formula, space group, system, functional, remark, vertical emission energy if radiative (hole capture at charge +2) [eV], vertical photoionization energy (hole release from charge +3) [eV]
HfZrO4 (hafnium zirconium oxide), "Pc, monoclinic", "C at the O position (CO), at an O site coordinated by 2 Hf and 2 Zr (mean distance 2.19 Å), magnetic moment 1 μB in charge state +3 and 0 μB in charge state +2", HSE06 hybrid DFT, it has rearranged away from the named sites; the host also self-traps holes; such energies were too low in their lab check, 1.79, 4.05